First-principles data

We ran GGA-PBE on high cristobalite (silicon(IV) oxide) (under uniaxial strain of +2.4% in the [001] direction) and found that its electron effective mass m* is 0.58 mₑ. As measured, SiO2 (amorphous) has an electron mass of 0.5 m_e (film, tunnelling effective mass, thermally grown thin oxide, Fowler-Nordheim tunnelling).

We ran optB88-vdW on CoNiAl2 (Fm-3m) and found that its net magnetic moment μ is 0.15 μB/atom.